Calculated properties

Ba4CuZn [P4/mmm] by HSE06 -> calculated band gap 0.00 eV
Be2CdHgSe4 [I-4] by MACE-MPA-0+D3(BJ) (machine-learned potential) -> bulk modulus 64 GPa
cubic manganese hexafluorozirconate, -1% (001) biaxial strain by PBE0 -> atomic volume 17.3 Å^3/atom
MgPt2In [I4/mmm] by HISS+SOC -> calculated band gap 0.00 eV
CuAl3P2Se2 [P-4m2], +1% (001) biaxial strain by PBEsol (remark: doubtful) -> average ε_∞ 8.336, n_avg (long-wavelength limit, mean over directions) 2.887
VWIrNi [Pmmm] by HSE06 -> bulk modulus 301 GPa
NbAuAl [P6_3/mmc] by r2SCAN -> unit cell dimension a 4.438 Å, unit cell dimension c 5.876 Å, ρ_calc 10.50 g/cm3, mean nearest-neighbor separation 2.688 Å, minimum Au–neighbor distance d_min 2.562 Å
Cd2GeSe4 [I-42m], +1.6% (001) biaxial strain by r2SCAN -> unit cell dimension a 6.264 Å, unit cell dimension c 10.34 Å, ρ_calc 5.019 g/cm3, mean nearest-neighbor separation 2.453 Å, minimum first-shell coordination distance d_min of Se 2.367 Å, maximum distance from Se to its first-shell neighbors 2.666 Å
Ti3Ni2Ag3 [P-62m] by r2SCAN+rVV10 -> atomic volume 15.1 Å^3/atom
LaZn2P2 [I4/mmm] by r2SCAN -> lowest optical phonon frequency at Γ (imaginary shown as negative) 81.73 cm-1, ρ_ph(300 K) in the ab plane 41.16 μΩ cm, 300 K lattice-scattering resistivity along c 43.12 μΩ cm, electron-phonon coupling constant λ 0.349, electronic mean free path at T = 300 K 6.162 nm
RuCuZn [P4/nmm] by PET-MAD-S 1.6 (machine-learned potential) -> C44 117.7 GPa, Poisson's ratio from the Hill-averaged bulk and shear moduli 0.313, polycrystalline longitudinal sound velocity 4.946 km s⁻¹, transverse elastic wave velocity in the polycrystal 2.581 km s⁻¹, Debye characteristic temperature from elastic data 367.1 K
Sr2MgP2 [Cmc2_1] by PBEsol -> bulk modulus 47 GPa
SnGe4 [R3m] by LDA -> atomic volume 24.0 Å^3/atom
ZnAl2O4 spinel [Fd-3m], -1.5% biaxial strain in the (001) plane by DD-PBE0 -> calculated band gap 7.27 eV
MgHfIrAl [F-43m] by MS0 -> calculated band gap 0.00 eV
barium iron tantalate [Fm-3m] by HISS (remark: not the ground state; without LO-TO splitting) -> highest-frequency Γ mode without LO–TO splitting 837 cm-1